First-principles data

Q: What does RPBE//r²SCAN+rVV10 give for the reaction C2F3O2* → CF3* + CO2 at a full inhibitor layer of CF3COOH (bound by CF3COOH → C2O2F3* + ½ H2; 6.3 per nm²) on clean (0001) facet of Ru (cell footprint 1.57 nm²) (remark: r2SCAN+rVV10 missed its lab check on layers' densities and losses; other bonds change too; the gaseous product is hardly bound there)?
A: The energy change of reaction, with the products still adsorbed is 2.21 eV.

Task: estimate the r²SCAN+rVV10//rev-vdW-DF2 result for conversion of the ring species cyclo[CCCH2CHCHCHCH2CH]* to cyclo[CCCH2CHCHCCH2CH]* with release of H* onto Rh(111) (remark: not checked against measurements; the slab's lower magnetic state isn't used).
Answer: reaction energy E_rxn, non-interacting separate adsorbates -0.11 eV

Q: What does r²SCAN+rVV10//rev-vdW-DF2 give for the reaction cyclo[CH(O)CH2CH2CHCHCH]* → cyclo[CH(O)CH2CHCHCHCH]* + H* on Mo(110) (remark: not checked against measurements)?
A: The reaction energy E_rxn, non-interacting separate adsorbates is -0.68 eV.

Q: What does rev-vdW-DF2 give for the reaction Al(N(CH3)2)2* → Al(N(CH3)2)* + N(CH3)2* on Al-terminated Al3Ta(110) (remark: this method puts whole depositions too far uphill)?
A: The reaction energy E_rxn, non-interacting separate adsorbates is 0.50 eV.

Task: estimate the r²SCAN+rVV10//rev-vdW-DF2 result for the reaction CH3C(CH3)(O)N* → CH3C(CH3)N* + O* on Cu(111) (remark: not checked against measurements).
Answer: reaction energy E_rxn, non-interacting separate adsorbates -0.66 eV

Task: estimate the optB88-vdW//rev-vdW-DF2 result for the reaction Ti(N(CH3)2)* → Ti* + N(CH3)2* on Si-terminated C54-TiSi2(111) (remark: this method puts whole depositions too far uphill).
Answer: reaction energy E_rxn, non-interacting separate adsorbates 0.50 eV

Task: estimate the RPBE//rev-vdW-DF2 result for the dissociation of Ti(CH3CH(CH2)CH3)(CH3)Cl2* into Ti(CH3)Cl2* and CH3CH(CH2)CH3* on Al-terminated γ-TiAl(110) (remark: this method puts whole depositions too far uphill; may include the slab's own magnetism).
Answer: reaction energy E_rxn, non-interacting separate adsorbates -0.09 eV

Q: What does ωB97M-V//r²SCAN+rVV10 give for the reaction [C4H7O2]* + Hf(NMe2)4 → NMe2* + [C4H7O2]Hf(NMe2)3 (Hf(NMe2)4 = tetrakis(dimethylamido)hafnium) at a full inhibitor layer of butanoic acid (bound by nPrCOOH + OH* → C4H7O2* + H2O; 3.4 per nm²), less one molecule per cell, on amorphous SiO2 with 4.1×10¹⁴ OH/cm² (cell footprint 1.45 nm²) (remark: not checked against measurements; one patch of a glass that a learned potential made; the by-product is still bonded; the slab has a lower form)?
A: The reaction energy ΔE_r from isolated reactants to the intermediate before by-product release is -0.69 eV.